Compound  Symmetry  Case  Functional  Remark  Result  measured
thorium monoantimonide  -  (110)-oriented slab, roughly 11 angstroms thick  PBEsol+SOC  -  work function 3.59 eV  -
Sr3Sc2O5Te  P4/mmm  P substituting for O (4-fold site), 10% P  B3PW91  doubtful: the moment doesn't fit the electron count, so bands are partly filled on this k-mesh  calculated largest gap near E$_F$ 1.536 eV; calculated HOMO-LUMO gap 0.000 eV; net μ$_{spin}$ per cell 0.508 μB; maximum local spin moment 0.167 μB  -
Zn$_5$Pt$_6$Zr  Cmmm  (010) surface plane, film 18.0 angstroms in thickness  vdW-DF2  -  DOS near E$_F$ (about ±0.2 eV) 0.424 states/eV per atom  -
Ag$_3$Pt  Pm$\bar{3}$m  iron at the silver position, 16.7% Fe substitution  r2SCAN  -  DOS near E$_F$ (about ±0.4 eV) 0.402 states/eV per atom; spin polarization P close to the Fermi level -40.34 %; net μ$_{spin}$ per cell 3.628 μB; maximum local spin moment 3.370 μB  -
Y$_2$TeSe$_2$  C2/m  -  PET-MAD-S 1.6 (machine-learned potential)  -  formation energy -2.04 eV atom⁻¹  -
NpAsSe  P4/nmm  neutral arsenic vacancy defect, vs. pure elements, 24 atoms/cell  r2SCAN  doubtful: it includes the strain energy of another functional's geometry  E$_f$ 0.89 eV  -
L10 PtV  -  (110) surface plane, film 9.4 angstroms in thickness  PBEsol  -  DOS near E$_F$ (about ±0.2 eV) 1.069 states/eV per atom  -
HgPdCs$_2$Br$_6$  I4/mmm  neutral palladium vacancy defect, 40-atom simulation cell  HSE06  doubtful: a hybrid seldom loses a moment, so this one has probably kept a false state from its start  calculated largest gap near E$_F$ 0.989 eV; net μ$_{spin}$ per cell 0.000 μB; maximum local spin moment 0.000 μB  -
Pd$_3$Mg$_9$Sr  P$\bar{1}$  -  r2SCAN  -  DOS near E$_F$ (about ±0.4 eV) 0.423 states/eV per atom  -
NaKPH  P3m1  -  PBEsol  -  wavenumber of the lowest-lying optical phonon at the Brillouin zone centre (negative if imaginary) 78.92 cm⁻¹  -
RbPS$_3$  Immm  (110) surface plane, film 10.7 angstroms in thickness  r2SCAN  -  E$_{vac}$ − E$_{CBM}$ 3.14 eV  -
Cu$_2$PtFe  I$\bar{4}$m2  neutral platinum-on-copper antisite defect (site 1 of 2), 32-atom simulation cell  r2SCAN+rVV10  doubtful  net μ$_{spin}$ per cell 29.33 μB  -
GaAlAg$_{12}$In$_2$  I4/mmm  -  rVV10  -  volume per atom 18.6 Å3/atom  -
Zn$_4$Ag$_2$Sc$_8$MgLi  P2/m  -  r2SCAN  -  average distance from Mg to its 14 nearest neighbors 3.137 Å; average distance from Li to its 14 nearest neighbors 3.109 Å  -
RhCo  I41/amd  (100) surface, 5.4 Å film  LDA  doubtful: it includes the strain energy of another functional's geometry  surface energy 3.36 J m⁻²  -
MoNa$_4$N$_2$SO  P1  -  HSE06  -  calculated bandgap 3.26 eV  -
orthorhombic CsRu₂AsP  Cmcm  -  r2SCAN  -  volume per atom 23.8 Å3/atom  -
PdZrSi  Pnma  neutral silver at an interstitial site, vs. pure elements, 24 atoms/cell  LDA  doubtful: it includes the strain energy of another functional's geometry  E$_f$ 4.99 eV  -
HgNaRbF$_6$  P312  neutral native fluorine interstitial, 27-atom simulation cell  PBEsol  doubtful: the average over energy may be far from the value at the Fermi level itself, and can even change the other way  DOS near E$_F$ (about ±0.4 eV) 0.492 states/eV per atom  -
Pd$_2$PtRu$_3$Si$_3$  Pm  neutral ruthenium-on-silicon antisite defect (site 3 of 3), 36-atom simulation cell  r2SCAN  -  DOS near E$_F$ (about ±0.4 eV) 0.655 states/eV per atom  -
epsilon-FeSi  P213  Bi substituting for Si, 1 in 16  LDA  doubtful  net μ$_{spin}$ per cell 0.986 μB  -
TcCs$_2$Br$_4$I$_2$  I4/mmm  (100) surface plane, film 15.5 angstroms in thickness  r2SCAN  -  work function 5.57 eV  -
tungsten hemiboride  I4/mcm  iron at the tungsten position, 6.25% Fe substitution  r2SCAN  -  unit-cell parameter a 5.546 Å; c lattice constant 4.725 Å; avg. dopant–NN distance (15 neighbors) 2.730 Å; ΔV$_{atom}$/V$_{atom}$ -1.246 %  -
Cs2ZrO3  Cmcm  neutral Zr vacancy, 36-atom cell, from the pure elements  r2SCAN  doubtful: it includes the strain energy of another functional's geometry  E$_f$ 16.05 eV  -
gamma''-iron mononitride  -  -  PBEsol+DMFT  -  max. long-lived d moment (PM state) 0.286 μB; maximum equal-time d-shell moment 1.826 μB; m*/m$_{band}$ 1.415  -
AgCu2Al4  R-3m  -  HSE06  -  calculated bandgap 0.00 eV  -
Al$_2$Ga$_4$AsSb$_5$  C2  -  r2SCAN+D3(BJ)-ATM  doubtful  CBM effective mass 0.06 m_e  -
D019 YMg$_3$  -  neutral magnesium-on-yttrium antisite defect, 24-atom simulation cell  PBEsol  -  DOS near E$_F$ (about ±0.4 eV) 0.725 states/eV per atom  -
TlK$_2$AsCl$_6$  R3  neutral thallium-on-potassium antisite defect (site 1 of 2), 30-atom simulation cell  GW (G0W0@PBEsol)  -  calculated largest gap near E$_F$ 3.469 eV; calculated HOMO-LUMO gap 3.469 eV  -
mu-Ni$_6$Ta$_7$  -  niobium at the tantalum position (15-fold site), sublattice concentration 1/28  r2SCAN+SOC  doubtful: it includes the strain energy of another functional's geometry  energy of substitution 0.11 eV  -
Sn$_3$Ni$_2$RhSc$_3$  -  (10$\bar{1}$0)-oriented slab, ~13 Å thick, indexed on the ordered crystal's axes  PBEsol  -  work function 3.84 eV  -
BN  F-43m  -  DD-PBE0  -  calculated largest gap near E$_F$ 6.340 eV; calculated HOMO-LUMO gap 6.340 eV  band gap 6.4 eV (cubic)